Simulation summary

Within Stillinger-Weber (force field), HgZnSe2 (#186) is found to have a shear modulus (Hill average) of 22.43 GPa, a Young's modulus (Hill average) of 59.70 GPa, an elastic constant C11 of 100.2 GPa, an elastic constant C12 of 47.42 GPa, an elastic constant C13 of 38.58 GPa and an elastic constant C33 of 84.34 GPa. Ga3PAsSb (#8) was studied in MACE-MPA-0 (machine-learned potential), where its shear modulus (Hill average) equals 33.07 GPa and its Young's modulus (Hill average) equals 84.12 GPa.